Computed values

compound & space group & theory & computed band gap Eg [eV] \\
\hline
MoZr2N & Immm & rev-vdW-DF2 & 0.00 \\